| Compound | Space group | Case | Theory | Result |
|---|---|---|---|---|
| ordered ZnSe0.5S0.5 | #123 | 1:1 superlattice | v2-sregTM | density of states within about 0.4 eV of the Fermi energy 0.275 states/eV per atom |
| HfZrNb2 | Cmm2 | - | DFT-r2SCAN | theoretical bandgap energy 0.0 eV |
| Fe2PtPdSiGe | P4mm | 1 + 1 superlattice | PET-OMat-S (machine-learned potential) | polycrystalline shear modulus in the Voigt-Reuss-Hill approximation 34.62 GPa; Young's modulus E in the Hill approximation 97.17 GPa; C11 203.2 GPa; C12 165.6 GPa; C13 127.8 GPa; C33 258.2 GPa |
| Li2GeSe3 | #9 | - | PET-OMAD-S (machine-learned potential) | polycrystalline shear modulus in the Voigt-Reuss-Hill approximation 10.08 GPa; Young's modulus E in the Hill approximation 27.05 GPa; max. Γ phonon freq. (computed cell) 381.4 cm-1; ν_VRH 0.342; polycrystalline P-wave velocity 3.295 km s⁻¹; polycrystalline shear wave velocity 1.617 km s⁻¹ |